Computed values

KAgO2 (space group Pmmm), -2% biaxial strain in the (001) plane
functional: TASK
calculated minimum direct band gap: 1.793 eV